DFT results

Co₂Ni₃PtSi₆ (space group #6) was studied in rSCAN (remark: doubtful: it includes the strain energy of another functional's geometry), where its energy relative to the composition-weighted average of CoNi₂Si₃ and CoPt₂Si₃ in their P21/m forms equals 13.43 meV atom⁻¹.